compound	case	method	remark	electron affinity (vertical) [eV]	adiabatic electron affinity Eea [eV]	VDE of the anion [eV]
gaseous BCl2I	name: dichloroiodoborane	ωB97M-V//ωB97X-D3(BJ)	not checked against measurements	0.19	0.73	1.76